{"formula": "a-SiO2 functionalized with OH at 4.1 groups/nm²", "case": "C atom (in a molecule with no bond to the surface; bonded to 3 H and N; one of 4 alike) of intact adsorbed Zr(NEtMe)4, adsorbed at an areal density of 0.69/nm²", "xc": "HSE06 ΔSCF on r2SCAN+rVV10 geometries", "remark": "not checked against measurements; one small patch, and a learned potential made the glass; the surface is metastable, as it has a lower form; at best metastable, as a reacted form is lower", "C 1s core-level shift (CLS) referenced to C bonded to 3 H and N in a free Zr(NMeEt)4 molecule [eV]": 0.14}